Relaxed structures from a DFT study of an O vacancy near the interface of HfO2 on Ga-terminated GaAs(001)

They can include metastable forms and reference structures, such as a clean host or a free molecule. Learned potentials proposed many of the starting structures, and made any amorphous part.

A periodic cell (As40Ga48H2Hf38O86), relaxed in r2SCAN:
214
Lattice="11.3358 0 0 0 11.3358 0 0.2078 -0.655 27.7449" pbc="T T T"
Ga 3.396 10.841 0.157
Ga 5.608 8.341 0.272
Ga 5.967 2.647 0.412
Ga 11.072 3.02 0.378
Ga 2.511 5.594 0.46
Ga 0.371 8.194 0.546
Ga 8.705 5.571 0.787
As 7.277 9.807 1.508
As 4.376 1.26 1.62
As 9.912 1.32 1.688
As 4.234 6.894 1.728
As 1.683 9.833 1.727
As 1.368 4.069 1.87
As 7.167 4.136 1.926
As 10.136 7.042 2.008
Ga 0.128 -0.065 3.049
Ga 5.844 11.141 3.034
Ga 2.944 2.653 3.126
Ga 5.704 5.59 3.212
Ga 2.922 8.347 3.22
Ga 8.577 8.522 3.163
Ga 8.617 2.686 3.251
Ga 0.119 5.541 3.381
As 7.171 1.245 4.58
As 1.517 1.279 4.567
As 4.325 4.112 4.586
As 7.177 7.016 4.572
As 4.379 9.804 4.551
As 10.064 9.873 4.565
As 9.986 4.115 4.693
As 1.556 6.973 4.708
Ga 8.627 -0.1 6.014
Ga 0.117 2.693 6.03
Ga 5.776 2.699 5.99
Ga 8.553 5.573 6.034
Ga 0.09 8.423 6.028
Ga 5.765 8.404 6.006
Ga 2.938 11.191 5.988
Ga 2.964 5.533 6.07
As 4.356 1.289 7.402
As 1.525 4.11 7.439
As 9.996 6.99 7.423
As 7.189 9.815 7.415
As 10.031 1.302 7.468
As 7.164 4.13 7.465
As 4.376 6.979 7.466
As 1.518 9.81 7.47
Ga 5.774 -0.107 8.835
Ga 2.976 2.716 8.828
Ga 0.083 5.542 8.804
Ga 8.573 8.396 8.836
Ga 0.093 -0.116 8.905
Ga 8.612 2.717 8.888
Ga 5.77 5.567 8.904
Ga 2.935 8.379 8.891
As 1.581 1.322 10.256
As 7.179 1.282 10.295
As 4.344 4.128 10.297
As 10.03 4.172 10.289
As 1.5 6.896 10.252
As 7.183 7.018 10.309
As 4.381 9.824 10.285
As 9.94 9.801 10.281
Ga 0.209 2.779 11.636
Ga 11.353 8.304 11.581
Ga 2.982 -0.076 11.701
Ga 5.777 2.716 11.699
Ga 2.901 5.505 11.74
Ga 8.609 5.607 11.703
Ga 8.491 -0.185 11.786
Ga 5.779 8.443 11.759
As 10.101 1.33 12.911
As 1.509 9.696 12.864
As 7.176 4.211 13.117
As 4.335 6.988 13.073
As 4.392 1.354 13.19
As 9.965 7 13.175
As 1.529 4.091 13.258
As 7.066 9.785 13.369
Ga 11.188 10.876 14.09
Ga 8.601 2.625 14.244
Ga 2.77 8.289 14.399
Ga 5.571 5.465 14.493
Ga 0.278 5.809 14.484
Ga 5.998 0.299 14.732
Ga 3.262 2.958 14.661
Ga 8.712 8.485 14.716
O 7.567 1.277 14.922
O 9.838 9.936 14.971
O 1.611 6.986 15.079
O 4.282 4.371 15.333
H 3.309 9.265 15.487
O 0.602 -0.16 15.764
O 9.055 2.962 16.041
O 3.125 1.977 16.179
O 5.942 6.059 16.209
O 11.136 5.397 16.256
O 8.219 7.792 16.404
O 10.861 8.079 16.538
O 5.846 0.771 16.552
O 5.473 9.058 16.814
Hf 7.849 1.448 17.015
Hf 10.502 10.166 16.972
Hf 1.699 0.877 17.073
Hf 1.353 6.962 17.141
O 3.423 7.222 17.144
O 8.785 -0.207 17.216
O 0.765 2.72 17.174
O 3.382 -0.253 17.33
Hf 10.416 3.809 17.281
Hf 4.221 5.233 17.279
Hf 6.427 7.554 17.493
O 2.19 5.11 17.635
O 1.644 8.961 17.778
Hf 3.745 9.194 17.828
Hf 4.585 1.409 18.037
Hf 9.697 7.35 17.972
O 11.395 0.25 18.228
O 4.074 3.474 18.299
O 9.226 5.316 18.286
O 6.592 2.068 18.595
O 9.198 2.301 18.566
O 5.316 6.114 18.726
O 10.299 9.168 18.791
Hf 1.956 3.531 18.871
O 0.18 6.913 18.9
O 2.487 1.53 18.992
O 7.874 7.86 18.958
O 11.25 3.906 19.188
O 4.982 8.54 19.377
O 4.971 0.15 19.509
Hf 0.885 8.975 19.686
Hf 10.56 1.1 19.866
O 2.523 7.35 20.055
O 2.712 10.093 20.081
Hf 9.601 4.722 20.171
Hf 7.64 2.123 20.3
O 8.78 0.437 20.45
O 2.25 4.599 20.578
Hf 4.498 6.782 20.56
O 0.221 10.737 20.708
O 7.696 4.125 20.828
Hf 4.858 10.037 20.849
Hf 7.892 8.075 20.909
O 0.789 1.892 21.018
O 9.709 2.757 21.065
O 9.26 6.571 21.074
Hf 2.275 0.43 21.181
O 5.008 4.763 21.285
O 6.417 6.819 21.367
O 11.125 5.089 21.54
Hf 1.434 6.399 21.496
O 0.446 8.196 21.534
O 6.735 9.704 21.466
O 3.498 2.165 21.718
O 9.222 9.445 21.661
O 6.724 1.185 21.842
O 4.347 8.356 21.982
Hf 3.374 4.064 22.215
Hf 8.075 -0.329 22.349
O 4.06 -0.124 22.28
Hf 11.247 3.133 22.424
Hf 6.648 4.929 22.424
O 3.221 6.221 22.425
Hf 11.028 9.855 22.648
O 1.53 -0.532 22.861
O 9.954 0.326 23.037
Hf 10.027 6.28 23.067
O 1.618 3.916 23.208
O 7.981 6.197 23.301
Hf 4.747 1.495 23.377
O 0.676 6.437 23.519
O 6.348 3.082 23.565
O 9.936 4.226 23.58
O 10.076 8.266 23.691
Hf 4.191 7.636 23.859
O 0.423 1.966 23.978
O 5.561 5.674 24.056
O 3.905 3.463 24.181
O 7.982 10.27 24.261
O 6.141 8.033 24.43
O 2.301 8.344 24.484
O 4.452 9.743 24.491
O 3.066 1.153 24.556
Hf 2.595 10.418 24.649
O 6.015 0.652 24.716
O 11.187 10.227 24.867
Hf 10.591 0.811 25.041
Hf 1.936 2.979 25.091
O 3.345 6.165 25.232
O 9.161 2.185 25.288
Hf 7.143 2.344 25.341
O 9.582 6.322 25.284
Hf 7.369 6.508 25.255
Hf 6.317 9.811 25.324
Hf 1.401 6.629 25.401
O 7.752 4.389 25.505
Hf 9.85 4.297 25.609
O 0.613 4.612 25.575
Hf 9.808 8.763 25.57
Hf 4.75 4.711 25.703
O 7.902 8.333 26.14
O 0.53 1.828 26.42
O 11.37 7.942 26.517
O 5.714 3.047 26.616
O 2.475 10.571 26.565
O 3.091 3.914 26.653
O 5.857 6.256 26.675
O 7.363 0.963 27.113
O 5.152 9.266 27.142
H 8.274 5.867 27.46
O 1.757 6.341 27.495
Ga 8.755 -0.356 27.566
O 10.049 3.717 27.577

A periodic cell (As40Ga48H2Hf38O86, charge +1, net moment 1 μB), relaxed in r2SCAN:
214
Lattice="11.3358 0 0 0 11.3358 0 0.2078 -0.655 27.7449" pbc="T T T"
Ga 3.384 10.833 0.133
Ga 8.303 0.25 0.191
Ga 5.551 8.314 0.248
Ga 11.098 3.046 0.329
Ga 5.925 2.638 0.406
Ga 2.52 5.583 0.441
Ga 0.385 8.177 0.527
Ga 8.697 5.569 0.782
As 4.344 1.252 1.616
As 7.184 9.742 1.589
As 9.965 1.335 1.665
As 4.23 6.874 1.734
As 1.686 9.819 1.709
As 1.367 4.066 1.858
As 7.16 4.119 1.903
As 10.14 7.038 1.99
Ga 2.932 2.649 3.129
Ga 0.146 11.235 3.055
Ga 5.784 11.162 3.081
Ga 8.602 2.683 3.242
Ga 5.708 5.571 3.21
Ga 2.916 8.337 3.216
Ga 8.604 8.494 3.194
Ga 0.116 5.537 3.37
As 7.171 1.239 4.579
As 1.509 1.272 4.564
As 4.321 4.102 4.582
As 7.174 7 4.571
As 4.356 9.786 4.568
As 10.068 9.869 4.572
As 9.987 4.104 4.678
As 1.553 6.963 4.702
Ga 8.624 -0.107 6.021
Ga 0.11 2.684 6.029
Ga 5.773 2.696 5.993
Ga 8.553 5.557 6.033
Ga 0.094 8.409 6.033
Ga 5.764 8.391 6.012
Ga 2.924 11.185 6
Ga 2.962 5.525 6.069
As 4.355 1.281 7.399
As 1.523 4.1 7.432
As 9.996 6.977 7.417
As 7.189 9.803 7.412
As 10.028 1.295 7.467
As 7.162 4.121 7.463
As 4.374 6.967 7.463
As 1.513 9.799 7.475
Ga 5.773 -0.118 8.833
Ga 2.974 2.708 8.827
Ga 0.085 5.532 8.803
Ga 8.575 8.384 8.834
Ga 0.089 -0.123 8.908
Ga 8.61 2.709 8.889
Ga 5.768 5.557 8.905
Ga 2.937 8.37 8.893
As 1.503 6.886 10.247
As 1.581 1.314 10.253
As 7.178 1.27 10.289
As 4.343 4.118 10.295
As 10.031 4.162 10.284
As 7.182 7.009 10.304
As 4.383 9.815 10.284
As 9.94 9.791 10.278
Ga 0.209 2.771 11.633
Ga 11.36 8.297 11.574
Ga 2.985 -0.082 11.698
Ga 5.776 2.701 11.694
Ga 2.902 5.496 11.74
Ga 8.609 5.598 11.693
Ga 8.492 -0.194 11.784
Ga 5.783 8.437 11.758
As 10.103 1.319 12.908
As 1.514 9.691 12.86
As 7.181 4.194 13.102
As 4.343 6.977 13.072
As 4.392 1.341 13.191
As 9.972 6.99 13.159
As 1.528 4.08 13.256
As 7.069 9.78 13.366
Ga 11.198 10.875 14.092
Ga 8.603 2.614 14.238
Ga 2.772 8.277 14.387
Ga 5.576 5.434 14.476
Ga 0.279 5.802 14.475
Ga 5.996 0.289 14.74
Ga 3.258 2.944 14.658
Ga 8.729 8.482 14.689
O 7.559 1.277 14.924
O 9.845 9.936 14.97
O 1.605 6.986 15.067
O 4.279 4.358 15.326
H 3.298 9.264 15.484
O 0.607 -0.161 15.77
O 9.059 2.954 16.036
O 3.128 1.968 16.184
O 5.97 6.011 16.194
O 11.14 5.4 16.253
O 8.254 7.764 16.373
O 10.882 8.09 16.541
O 5.85 0.753 16.566
O 5.517 9.016 16.753
Hf 7.848 1.447 17.009
Hf 10.503 10.171 16.969
Hf 1.71 0.868 17.084
Hf 1.36 6.957 17.13
O 3.432 7.199 17.091
O 8.788 -0.206 17.223
O 0.762 2.711 17.176
Hf 10.417 3.81 17.267
Hf 4.232 5.223 17.266
O 3.401 -0.262 17.359
Hf 6.476 7.519 17.438
O 2.197 5.106 17.623
Hf 3.781 9.162 17.735
O 1.676 8.949 17.785
Hf 9.719 7.353 17.966
Hf 4.588 1.42 18.05
O 11.404 0.241 18.243
O 4.08 3.48 18.304
O 9.217 5.32 18.268
O 6.594 2.089 18.582
O 9.195 2.299 18.57
O 5.322 6.146 18.706
O 10.309 9.171 18.794
Hf 1.948 3.531 18.856
O 0.191 6.91 18.898
O 7.88 7.87 18.932
O 2.491 1.539 18.988
O 11.244 3.921 19.176
O 4.942 8.591 19.359
O 4.967 0.232 19.579
Hf 0.9 8.992 19.68
Hf 10.544 1.101 19.864
Hf 9.594 4.733 20.147
O 2.529 7.362 20.053
O 2.688 10.123 20.147
Hf 7.626 2.133 20.292
O 8.756 0.448 20.462
Hf 4.502 6.81 20.537
O 2.235 4.605 20.568
O 0.205 10.745 20.73
O 7.691 4.136 20.811
Hf 4.828 10.064 20.844
Hf 7.888 8.104 20.879
O 0.784 1.907 20.994
O 9.705 2.773 21.06
O 9.248 6.586 21.059
Hf 2.25 0.443 21.218
O 5.012 4.783 21.263
O 6.428 6.839 21.357
O 11.12 5.111 21.525
Hf 1.443 6.415 21.488
O 0.447 8.211 21.528
O 6.721 9.726 21.46
O 3.509 2.166 21.717
O 9.204 9.466 21.661
O 6.702 1.206 21.855
O 4.364 8.364 21.977
Hf 3.376 4.077 22.18
O 4.024 -0.137 22.336
Hf 8.053 -0.313 22.355
Hf 11.261 3.165 22.387
Hf 6.655 4.956 22.397
O 3.231 6.231 22.413
Hf 11.005 9.857 22.636
O 1.481 -0.508 22.921
O 9.95 0.357 23.01
Hf 10.028 6.272 23.033
O 1.631 3.947 23.194
O 7.997 6.182 23.304
Hf 4.775 1.52 23.352
O 0.677 6.453 23.512
O 6.381 3.107 23.575
O 9.954 4.226 23.583
O 10.077 8.249 23.651
Hf 4.23 7.636 23.846
O 0.461 1.981 23.924
O 5.58 5.691 24.046
O 3.929 3.481 24.148
O 8.03 10.281 24.293
O 6.189 8.038 24.425
O 2.344 8.361 24.464
O 4.522 9.738 24.481
O 3.099 1.184 24.558
Hf 2.686 10.444 24.601
O 6.052 0.666 24.694
O 11.034 10.239 24.941
Hf 10.611 0.855 24.968
Hf 1.956 2.995 25.064
O 3.373 6.165 25.218
O 9.174 2.178 25.329
Hf 7.157 2.354 25.322
O 9.582 6.356 25.288
Hf 7.371 6.507 25.255
Hf 6.36 9.816 25.335
Hf 1.436 6.643 25.377
O 7.771 4.396 25.511
Hf 9.812 8.675 25.533
Hf 9.869 4.322 25.607
O 0.624 4.63 25.568
Hf 4.762 4.703 25.676
O 7.909 8.347 26.172
O 0.548 1.851 26.378
O 11.402 7.929 26.495
O 2.499 10.569 26.514
O 5.728 3.027 26.602
O 3.108 3.909 26.633
O 5.856 6.247 26.667
O 5.149 9.254 27.14
O 7.316 0.869 27.156
H 8.263 5.873 27.463
O 1.785 6.34 27.478
O 10.058 3.732 27.569

A periodic cell (As40Ga48H2Hf38O86, charge +2), relaxed in r2SCAN:
214
Lattice="11.3358 0 0 0 11.3358 0 0.2078 -0.655 27.7449" pbc="T T T"
Ga 6.035 2.357 0.058
Ga 8.384 0.051 0.223
Ga 5.57 8.231 0.173
Ga 3.423 10.742 0.304
Ga 11.127 2.918 0.397
Ga 2.628 5.492 0.383
Ga 0.442 8.106 0.503
Ga 8.79 5.363 0.754
As 4.455 1.22 1.584
As 7.244 9.603 1.58
As 9.957 1.235 1.69
As 7.157 3.914 1.72
As 4.294 6.787 1.696
As 1.444 3.994 1.814
As 1.697 9.713 1.761
As 10.154 6.949 1.915
Ga 3.003 2.584 3.103
Ga 5.768 5.424 3.114
Ga 0.156 11.148 3.082
Ga 5.87 11.099 3.05
Ga 8.601 2.613 3.218
Ga 2.973 8.234 3.219
Ga 8.638 8.376 3.193
Ga 0.156 5.469 3.317
As 1.547 1.218 4.529
As 7.198 6.879 4.522
As 4.408 9.73 4.525
As 7.2 1.181 4.584
As 4.365 4.042 4.558
As 10.011 4.046 4.625
As 10.078 9.783 4.572
As 1.574 6.889 4.681
Ga 0.139 2.638 5.996
Ga 5.8 2.645 5.99
Ga 8.592 5.493 6.013
Ga 5.8 8.318 5.97
Ga 0.128 8.351 6.028
Ga 2.962 11.132 5.97
Ga 8.651 11.171 6.025
Ga 2.996 5.469 6.051
As 4.364 1.244 7.383
As 10.056 1.263 7.449
As 1.539 4.063 7.412
As 4.394 6.931 7.443
As 10.01 6.936 7.402
As 7.197 9.75 7.394
As 7.191 4.082 7.45
As 1.54 9.767 7.453
Ga 5.784 -0.146 8.816
Ga 2.986 2.679 8.817
Ga 0.104 5.508 8.789
Ga 8.593 8.353 8.826
Ga 0.118 -0.145 8.895
Ga 8.636 2.683 8.883
Ga 5.796 5.531 8.89
Ga 2.964 8.352 8.88
As 1.507 6.888 10.228
As 1.589 1.306 10.258
As 7.183 1.259 10.275
As 4.361 4.098 10.279
As 10.043 4.157 10.281
As 7.195 6.992 10.302
As 4.387 9.817 10.283
As 9.941 9.793 10.26
Ga 0.211 2.769 11.634
Ga 11.363 8.313 11.557
Ga 2.994 -0.073 11.716
Ga 5.793 2.697 11.7
Ga 2.918 5.5 11.698
Ga 8.622 5.593 11.707
Ga 5.806 8.453 11.743
Ga 8.494 -0.185 11.779
As 10.071 1.358 12.926
As 1.473 9.736 12.866
As 4.328 7.014 13.02
As 7.187 4.195 13.13
As 4.426 1.346 13.232
As 1.556 4.094 13.228
As 9.965 7.035 13.156
As 7.07 9.806 13.38
Ga 11.145 10.914 14.112
Ga 8.564 2.599 14.317
Ga 2.787 8.346 14.348
Ga 5.585 5.522 14.433
Ga 0.308 5.836 14.396
Ga 3.299 2.998 14.645
Ga 8.74 8.546 14.719
Ga 6.022 0.315 14.832
O 1.596 7.059 15.016
O 7.616 1.229 15.075
O 9.805 10.028 15.063
O 4.299 4.436 15.296
H 3.329 9.315 15.446
O 0.562 -0.064 15.789
O 8.998 3.011 16.115
O 5.895 6.209 16.137
O 3.159 2.078 16.212
O 11.146 5.463 16.176
O 8.197 7.863 16.398
O 10.799 8.162 16.547
O 5.853 0.857 16.671
O 5.432 9.209 16.872
Hf 1.668 0.997 17.029
Hf 10.539 10.241 17.047
O 0.752 2.817 17.1
Hf 1.298 7.055 17.052
O 3.372 7.332 17.129
Hf 7.851 1.502 17.182
Hf 10.416 3.914 17.212
Hf 4.212 5.353 17.19
O 3.347 -0.135 17.353
O 8.837 -0.122 17.408
Hf 6.408 7.682 17.439
O 2.183 5.218 17.554
O 1.541 9.041 17.714
Hf 3.643 9.296 17.842
Hf 9.653 7.427 17.98
Hf 4.565 1.539 18.078
O 9.255 5.4 18.216
O 4.105 3.604 18.258
O 11.461 0.336 18.37
O 9.256 2.385 18.64
O 5.297 6.236 18.657
Hf 1.949 3.706 18.805
O 2.46 1.72 18.924
O 6.567 1.983 18.854
O 0.169 6.966 18.852
O 7.843 7.971 18.943
O 10.298 9.234 18.875
O 11.289 4.013 19.131
O 4.93 8.667 19.407
O 4.478 0.378 19.747
Hf 0.879 8.943 19.686
Hf 10.421 1.261 19.91
O 2.668 10.02 19.851
O 2.499 7.35 20.032
Hf 9.648 4.788 20.105
O 7.71 4.324 20.485
Hf 4.487 6.819 20.463
O 2.298 4.528 20.631
Hf 2.4 0.599 20.677
Hf 7.438 2.247 20.678
O 8.68 0.649 20.792
Hf 7.912 8.141 20.895
Hf 4.774 10.056 20.904
O 0.44 10.768 20.926
O 0.768 1.93 20.996
O 9.274 6.614 21.016
O 9.76 2.924 21.161
O 5.111 4.764 21.193
O 6.378 6.932 21.216
O 11.183 5.198 21.532
Hf 1.504 6.389 21.503
O 6.659 9.676 21.494
O 0.392 8.162 21.555
O 3.547 2.071 21.715
O 9.145 9.513 21.742
O 6.201 0.913 21.773
O 4.29 8.378 21.995
Hf 3.586 3.968 22.223
Hf 6.831 5.141 22.163
O 3.469 -0.336 22.264
O 3.32 6.139 22.334
Hf 11.382 3.28 22.413
Hf 7.816 -0.353 22.576
Hf 10.924 9.91 22.569
O 7.26 3.156 22.714
Hf 10.095 6.434 23.038
O 8.001 6.601 23.159
O 9.721 0.178 23.307
Hf 4.625 1.091 23.326
O 1.875 3.827 23.336
O 0.793 6.49 23.529
O 10.021 4.432 23.593
Hf 4.211 7.438 23.783
O 10.296 8.397 23.814
O 4.721 3.191 23.901
O 5.633 5.702 23.892
O 0.184 2.131 24.017
O 6.621 0.742 24.221
O 7.875 9.838 24.271
O 0.601 10.645 24.279
O 2.876 1.26 24.542
O 2.634 8.391 24.637
O 4.635 10.638 24.572
Hf 7.296 2.603 24.675
O 5.842 8.161 24.666
Hf 2.582 10.477 24.852
Hf 10.543 0.719 25.096
O 7.649 4.557 25.135
O 3.373 5.918 25.06
Hf 7.265 6.644 25.104
Hf 1.782 2.876 25.2
O 9.508 6.442 25.226
O 9.138 2.271 25.322
Hf 1.493 6.564 25.407
Hf 6.336 10.031 25.496
Hf 9.81 4.408 25.641
Hf 4.896 4.563 25.575
O 0.561 4.664 25.63
Hf 9.718 8.61 25.668
O 5.965 2.79 26.287
O 7.845 8.238 26.317
O 0.567 1.712 26.436
O 9.769 10.537 26.401
O 3.228 3.785 26.526
O 11.454 7.903 26.473
O 5.877 6.092 26.599
O 2.52 10.603 26.713
O 7.108 0.139 27.029
H 8.541 5.438 27.155
O 5.055 9.148 27.157
O 10.168 3.589 27.525
O 1.895 6.287 27.459

A periodic cell (As40Ga48H2Hf38O86, charge +1, net moment 1 μB), relaxed in r2SCAN:
214
Lattice="11.3358 0 0 0 11.3358 0 0.2078 -0.655 27.7449" pbc="T T T"
Ga 5.924 2.413 0.227
Ga 3.284 10.777 0.169
Ga 11.141 2.971 0.329
Ga 5.431 8.261 0.271
Ga 2.533 5.519 0.463
Ga 0.418 8.103 0.588
Ga 7.787 0.363 0.811
Ga 8.752 5.434 0.786
As 4.306 1.196 1.604
As 9.98 1.215 1.6
As 7.103 9.524 1.692
As 7.141 3.973 1.782
As 4.214 6.789 1.776
As 1.673 9.754 1.769
As 1.37 4.002 1.876
As 10.123 6.966 1.999
Ga 2.929 2.582 3.139
Ga 5.744 11.09 3.093
Ga 0.134 11.188 3.069
Ga 8.628 2.591 3.17
Ga 5.742 5.456 3.162
Ga 2.917 8.267 3.251
Ga 8.59 8.371 3.265
Ga 0.104 5.469 3.381
As 1.506 1.21 4.584
As 7.171 1.185 4.551
As 4.333 4.037 4.572
As 7.162 6.878 4.599
As 4.335 9.725 4.605
As 10.058 9.807 4.579
As 9.966 4.027 4.664
As 1.538 6.899 4.715
Ga 0.101 2.629 6.025
Ga 5.78 2.63 5.981
Ga 5.761 8.317 6.013
Ga 0.086 8.355 6.04
Ga 2.911 11.127 6.026
Ga 8.61 11.178 6.011
Ga 2.97 5.462 6.058
Ga 8.556 5.468 6.051
As 4.358 1.228 7.4
As 1.523 4.046 7.424
As 9.992 6.916 7.418
As 7.186 9.745 7.404
As 10.02 1.241 7.464
As 7.155 4.052 7.477
As 4.368 6.907 7.467
As 1.5 9.742 7.49
Ga 5.776 -0.171 8.825
Ga 2.976 2.66 8.819
Ga 0.094 5.484 8.795
Ga 8.578 8.336 8.824
Ga 0.083 -0.166 8.907
Ga 8.609 2.652 8.892
Ga 5.766 5.504 8.906
Ga 2.94 8.319 8.892
As 1.51 6.838 10.245
As 7.176 1.218 10.29
As 1.58 1.275 10.25
As 4.34 4.067 10.3
As 10.033 4.12 10.275
As 7.18 6.971 10.295
As 4.383 9.774 10.282
As 9.936 9.75 10.273
Ga 0.21 2.737 11.626
Ga 11.371 8.264 11.551
Ga 2.992 -0.113 11.692
Ga 5.779 2.651 11.693
Ga 2.904 5.452 11.74
Ga 8.611 5.564 11.674
Ga 5.795 8.408 11.749
Ga 8.496 -0.23 11.778
As 1.514 9.664 12.847
As 10.108 1.287 12.902
As 7.195 4.15 13.085
As 4.363 6.936 13.058
As 9.982 6.965 13.127
As 4.391 1.307 13.208
As 1.522 4.043 13.261
As 7.072 9.765 13.362
Ga 11.221 10.863 14.094
Ga 8.625 2.591 14.24
Ga 2.785 8.243 14.34
Ga 5.584 5.374 14.448
Ga 0.273 5.78 14.455
Ga 8.767 8.482 14.631
Ga 3.253 2.918 14.665
Ga 6.007 0.275 14.758
O 7.548 1.293 14.949
O 1.612 6.961 15.021
O 9.837 9.962 14.967
O 4.27 4.338 15.323
H 3.31 9.264 15.429
O 0.626 -0.151 15.775
O 9.092 2.944 16.038
O 3.145 1.97 16.215
O 6.011 5.927 16.168
O 11.131 5.434 16.255
O 8.309 7.696 16.284
O 10.933 8.137 16.498
O 5.855 0.742 16.596
O 5.597 8.979 16.656
Hf 7.843 1.464 17.028
O 3.457 7.183 16.994
Hf 10.487 10.209 16.967
Hf 1.698 0.894 17.103
Hf 1.385 6.965 17.08
O 8.758 -0.199 17.24
O 0.786 2.754 17.174
Hf 10.425 3.826 17.272
Hf 4.245 5.223 17.255
Hf 6.544 7.468 17.335
O 3.397 -0.248 17.4
O 2.212 5.127 17.637
Hf 3.836 9.158 17.578
O 1.74 8.939 17.765
Hf 9.773 7.347 17.894
Hf 4.587 1.45 18.056
O 11.356 0.306 18.215
O 4.077 3.494 18.327
O 9.248 5.331 18.263
O 6.599 2.1 18.608
O 9.185 2.352 18.583
O 5.318 6.213 18.668
O 0.223 6.907 18.835
O 7.916 7.867 18.823
O 10.341 9.166 18.763
Hf 1.96 3.574 18.897
O 2.427 1.557 19.04
O 11.242 3.877 19.212
O 4.84 8.676 19.305
O 4.885 0.351 19.647
Hf 0.954 8.983 19.636
Hf 10.568 1.25 19.842
O 2.507 7.418 20.077
Hf 9.602 4.796 20.166
O 2.64 10.161 20.215
Hf 7.627 2.202 20.326
O 8.83 0.552 20.515
Hf 4.487 6.887 20.515
O 2.255 4.669 20.589
O 0.227 10.823 20.669
O 7.686 4.223 20.77
Hf 7.898 8.162 20.759
Hf 4.769 10.108 20.81
O 9.228 6.634 21.045
O 0.758 1.979 21.068
O 9.694 2.869 21.127
Hf 2.232 0.528 21.203
O 5.032 4.906 21.236
O 6.427 6.949 21.263
O 6.722 9.791 21.256
O 11.123 5.22 21.536
Hf 1.462 6.449 21.534
O 0.382 8.204 21.468
O 9.184 9.459 21.621
O 3.507 2.261 21.678
O 6.677 1.211 21.828
O 4.408 8.426 21.996
Hf 3.444 4.167 22.209
Hf 7.997 -0.332 22.313
O 3.946 -0.084 22.325
Hf 6.701 5.15 22.349
Hf 11.27 3.296 22.437
O 3.256 6.303 22.434
Hf 11.008 9.919 22.46
O 1.381 -0.467 23.041
Hf 10.046 6.466 23.059
O 9.911 0.201 23.203
O 1.676 4.036 23.207
Hf 4.751 1.562 23.281
O 6.401 3.257 23.341
O 7.991 6.479 23.282
O 0.701 6.548 23.537
O 9.951 4.413 23.607
O 10.296 8.511 23.797
O 0.412 2.075 23.927
Hf 4.253 7.727 23.89
O 5.592 5.785 24.017
O 3.99 3.519 24.139
O 7.743 10.243 24.122
O 3.081 1.264 24.527
O 2.405 8.433 24.521
O 4.575 9.942 24.505
O 6.072 0.878 24.622
Hf 2.725 10.53 24.625
O 6.072 8.123 24.688
Hf 10.54 0.951 25.058
Hf 7.167 2.577 25.056
Hf 1.96 3.021 25.058
O 3.418 6.213 25.246
O 9.145 2.297 25.345
O 7.734 4.544 25.333
O 9.596 6.484 25.252
Hf 7.358 6.668 25.258
Hf 1.474 6.677 25.413
Hf 6.352 10.056 25.474
O 0.61 4.707 25.576
Hf 9.863 4.479 25.659
Hf 4.795 4.761 25.675
Hf 9.866 8.715 25.702
O 10.368 10.576 25.985
O 7.964 8.459 26.251
O 0.619 1.891 26.361
O 5.839 2.987 26.511
O 2.46 10.629 26.522
O 3.156 3.919 26.616
O 11.493 7.915 26.555
O 5.923 6.202 26.718
O 7.043 0.254 26.986
O 4.989 9.163 27.207
H 8.547 5.645 27.263
O 10.138 3.664 27.546
O 1.826 6.297 27.509
